Computed values

LDA predicts that MoSnS3Te in P3m1, #156 has a computed band gap of 0.0 eV.